Calculated properties

formula, case, theory, remark, result
amorphous Ga-Zn-O with Ga:Zn = 1:2, "O atom (bonded to 1 Ga and 3 Zn; 3.03 Å from the defect) at an O vacancy with one H 4.0 Å away (charge -1; as H on metal; the missing O was bonded to 1 Ga and 2 Zn; the metals nearest to the vacant site are Zn at 1.4 Å, Zn at 1.7 Å, Ga at 2.1 Å, Ga at 3.1 Å and Zn at 3.2 Å)", LAK on r2SCAN geometries, "such values missed their lab check; a learned potential made the glass; metals trap two of the electrons, and in HSE06 such forms are almost never as stable as charge +1; the sign means little, as η is near 1", ¹⁷O quadrupolar coupling constant C_Q 2.02 MHz
amorphous Ga-Zn-O with Ga:Zn = 2:1, "O atom (bonded to 3 Ga; 3.35 Å from the defect) at an O vacancy (charge 0; the missing O was bonded to 2 Ga and 1 Zn; nearest metals Ga at 1.7 Å, Zn at 1.7 Å, Ga at 2.4 Å, Ga at 3.2 Å and Ga at 3.5 Å)", LAK on r2SCAN geometries, such values missed their lab check; a learned potential made the glass, ¹⁷O quadrupolar coupling constant C_Q 4.17 MHz
amorphous In-Zn-O with In:Zn = 2:1, "O atom (bonded to 2 In and 2 Zn at 2.06 to 2.15 Å), defect-free, quenched sample 4", r2SCAN with semicore states, such values missed their lab check; a learned potential made the glass, ¹⁷O quadrupolar coupling constant C_Q -1.46 MHz
amorphous In-Ga-Zn oxide (In:Ga:Zn = 2:3:1), "O atom (bonded to 2 In and 1 Ga; 3.02 Å from the defect) at an O vacancy (charge 0; the missing O was bonded to 3 In; nearest metals In at 1.4 Å, In at 2.1 Å, In at 2.2 Å, Ga at 3.1 Å and Zn at 3.3 Å)", r²SCAN, such values missed their lab check; a learned potential made the glass, ¹⁷O quadrupolar coupling constant C_Q 6.26 MHz; quadrupole asymmetry parameter η 0.23
"amorphous mixed oxide of indium, gallium and zinc in the atomic proportions 10:1:1", "O atom (bonded to 3 In at 2.05 to 2.12 Å), defect-free, quenched sample 7", LAK on r2SCAN geometries, such values missed their lab check; a learned potential made the glass, ¹⁷O quadrupolar coupling constant C_Q -4.67 MHz
amorphous Ga-Zn oxide (Ga:Zn = 1:5), "O atom (bonded to 4 Zn; 3.24 Å from the defect) at interstitial H (charge -1; as H on metal; nearest metals Zn at 1.6 Å, Zn at 1.8 Å, Zn at 3.0 Å, Zn at 3.0 Å and Zn at 3.2 Å)", HSE06 on r2SCAN geometries, such values missed their lab check; a learned potential made the glass; usually not the lowest form at this charge, ¹⁷O quadrupolar coupling constant C_Q -2.35 MHz
"amorphous mixed oxide of indium, gallium and zinc in the atomic proportions 3:2:1", "O atom (bonded to 2 In and 1 Ga; to 3 In and 1 Ga without the defect; 3.05 Å from the defect) at an O vacancy (charge +2; the missing O was bonded to 3 In; nearest metals In at 2.0 Å, In at 2.3 Å, In at 2.4 Å, Ga at 3.1 Å and Ga at 3.4 Å)", HSE06 on r2SCAN geometries, "such values missed their lab check; a learned potential made the glass; the sign means little, as η is near 1", ¹⁷O quadrupolar coupling constant C_Q 3.14 MHz
"amorphous mixed oxide of indium, gallium and zinc in the atomic proportions 1:1:2", "O atom (bonded to 3 Zn; to 1 In and 3 Zn without the defect; 3.37 Å from the defect) at an O vacancy (charge 0; the missing O was bonded to 1 Ga and 3 Zn; nearest metals Ga at 1.4 Å, Zn at 1.7 Å, Zn at 1.7 Å, Zn at 2.3 Å and Zn at 3.3 Å)", HSE06 on r2SCAN geometries, "such values missed their lab check; a learned potential made the glass; the sign means little, as η is near 1", ¹⁷O quadrupolar coupling constant C_Q 2.07 MHz
"amorphous mixed oxide of indium, gallium and zinc in the atomic proportions 1:2:1", "O atom (bonded to 1 In, 1 Ga and 1 Zn; 3.14 Å from the defect) at interstitial H (charge -1; as a hydroxyl; nearest metals Ga at 2.4 Å, Ga at 2.5 Å, In at 3.1 Å, Ga at 3.3 Å and Ga at 3.3 Å)", HSE06 on r2SCAN geometries, "such values missed their lab check; a learned potential made the glass; metals trap two of the electrons, and in HSE06 such forms are almost never as stable as charge +1; includes a lasting rearrangement of the glass", ¹⁷O quadrupolar coupling constant C_Q 5.75 MHz
amorphous In-Zn-O with In:Zn = 1:3, "O atom (bonded to 2 In and 2 Zn; 3.87 Å from the defect) at interstitial H (charge +1; as a hydroxyl; nearest metals Zn at 2.2 Å, Zn at 2.5 Å, In at 2.7 Å, In at 2.8 Å and Zn at 2.8 Å)", HSE06 on r2SCAN geometries, such values missed their lab check; a learned potential made the glass, ¹⁷O quadrupolar coupling constant C_Q 3.71 MHz
"amorphous mixed oxide of indium, gallium and zinc in the atomic proportions 2:1:3", "O atom (bonded to 1 In and 3 Zn; 2.74 Å from the defect) at two interstitial H from a split H2 (charge 0; as one H on metal and a hydroxyl; the metals nearest to either H are Zn at 1.7 Å, Zn at 1.8 Å, Zn at 2.2 Å, In at 2.6 Å and In at 2.8 Å)", HSE06 on r2SCAN geometries, such values missed their lab check; a learned potential made the glass, ¹⁷O quadrupolar coupling constant C_Q -2.20 MHz
amorphous In-Ga-O with In:Ga = 1:2, "O atom (bonded to 2 In and 1 Ga at 1.84 to 2.16 Å), defect-free, quenched sample 4", LAK on r2SCAN geometries, such values missed their lab check; a learned potential made the glass, ¹⁷O quadrupolar coupling constant C_Q 5.73 MHz